First-principles data

crystal, symmetry, system, method, remark, result
S1 Zn1, "F-43m, cubic", "1/6[11-2](111) slip, glide set, electron-doped to 2×10²⁰ e⁻/cm³", r²SCAN, -, magnitude of the slip vector 2.201 Å
cassiterite (SnO2), -, "defect pair of O-site Cl and an O vacancy, lowest-energy state along the hop path", PBEsol, a rival form or path lies close; not checked against measurements, "lowest principal value of the elastic dipole tensor for q = +3, E_F = E_VBM (positive = expansive) 8.3 eV; intermediate principal value of the elastic dipole tensor (positive = expansive) for charge state +3, Fermi level at the VBM 14.3 eV; maximum eigenvalue of the elastic dipole tensor P_ij for q = +3 and E_F = E_VBM (positive = expansive) 20.1 eV"